Q: What does PET-OMat-S (machine-learned potential) give for NaLi2Sb (No. 160)?
A: The C44 is 5.76 GPa, the isotropic Poisson ratio (VRH) is 0.201, the isotropic aggregate VP is 3.680 km/s, the speed of sound (shear waves, polycrystal) is 2.251 km/s and the Debye temperature from elastic constants is 251.6 K.

Q: What does rVV10 give for Se4O9 (No. 148)?
A: The C44 is 9.68 GPa, the max. Γ phonon freq. (computed cell) is 732.9 cm^-1 and the isotropic Poisson ratio (VRH) is 0.293.

Task: estimate the DFT (PBEsol) result for In3PAsSb (No. 156).
Answer: C44 21.78 GPa, isotropic Poisson ratio (VRH) 0.300, empirical-model Hv 3.677 GPa, isotropic aggregate VP 3.973 km/s, speed of sound (shear waves, polycrystal) 2.122 km/s and Debye temperature from elastic constants 229.0 K

Q: What does SOGGA give for RbKCl2 (Fm-3m)?
A: The C44 is 7.29 GPa, the isotropic Poisson ratio (VRH) is 0.274, the isotropic aggregate VP is 3.489 km/s, the speed of sound (shear waves, polycrystal) is 1.948 km/s and the Debye temperature from elastic constants is 213.3 K.
Experiment gives K0.5Rb0.5Cl (alloy, rock salt, Fm-3m) a Poisson's ratio of 0.288 (300 K, Hill average from single-crystal constants, resonance), a longitudinal speed of sound of 3.393 km/s (300 K, Hill average from single-crystal constants, resonance), a transverse speed of sound of 1.851 km/s (300 K, Hill average from single-crystal constants, resonance) and a Debye temperature of 191 K (300 K, from elastic constants, Hill average from single-crystal constants, resonance).

Q: What does PET-MAD-S 1.6 (machine-learned potential) give for MgHg2Zn2Te5 (R3m)?
A: The C44 is 14.74 GPa, the isotropic Poisson ratio (VRH) is 0.321, the isotropic aggregate VP is 3.206 km/s, the speed of sound (shear waves, polycrystal) is 1.647 km/s and the Debye temperature from elastic constants is 172.5 K.

Task: estimate the CHGNet 0.3.0+D3(BJ) (machine-learned potential) result for Y2SiMoO8 (No. 82) (remark: doubtful: the cell is unstable against strain in DFT).
Answer: C44 25.61 GPa, isotropic Poisson ratio (VRH) 0.393, isotropic aggregate VP 6.587 km/s, speed of sound (shear waves, polycrystal) 2.767 km/s and Debye temperature from elastic constants 409.9 K

Task: estimate the SevenNet-0 (machine-learned potential) result for Ta2CrIr (No. 123).
Answer: C44 47.44 GPa, isotropic Poisson ratio (VRH) 0.419, isotropic aggregate VP 4.259 km/s, speed of sound (shear waves, polycrystal) 1.586 km/s and Debye temperature from elastic constants 214.7 K

Q: What does optB88-vdW give for AgIn2AsSe2 (No. 119)?
A: The C44 is 15.06 GPa, the isotropic Poisson ratio (VRH) is 0.366, the isotropic aggregate VP is 3.450 km/s, the speed of sound (shear waves, polycrystal) is 1.585 km/s and the Debye temperature from elastic constants is 171.8 K.

Q: What does DFT (PBEsol) give for MgYFe4 (No. 216)?
A: The C44 is 74.54 GPa, the largest on-site spin moment is 1.783 μ_B, the isotropic Poisson ratio (VRH) is 0.242, the isotropic aggregate VP is 5.409 km/s, the speed of sound (shear waves, polycrystal) is 3.155 km/s and the Debye temperature from elastic constants is 431.2 K.

Task: estimate the PET-OMAD-S+D3(BJ) (machine-learned potential) result for RbLuTe2 (No. 166).
Answer: C44 26.40 GPa, isotropic Poisson ratio (VRH) 0.280, isotropic aggregate VP 2.941 km/s, speed of sound (shear waves, polycrystal) 1.625 km/s and Debye temperature from elastic constants 167.9 K

Q: What does DFT (PBEsol) give for K3TaSeTe3 (No. 160)?
A: The C44 is 5.98 GPa.

Q: What does PET-OMAD-S (machine-learned potential) give for HfZrC2 (No. 123)?
A: The C44 is 115.0 GPa, the isotropic Poisson ratio (VRH) is 0.231, the isotropic aggregate VP is 6.563 km/s, the speed of sound (shear waves, polycrystal) is 3.883 km/s and the Debye temperature from elastic constants is 552.0 K.